DFT results

Mo monomer on Al(111) with a quarter of the first-layer atoms replaced by Cu / RPBE (remark: the same calculation in r2SCAN+rVV10 missed its lab check on metal adatoms; the adatom is metastable, as it's lower once it enters or rearranges the surface; the adatom is partly embedded, or the surface buckles under it; functionals disagree on its spin; the added element's arrangement is assumed) / atomic adsorption energy with respect to the isolated atom (negative means binding): -3.383 eV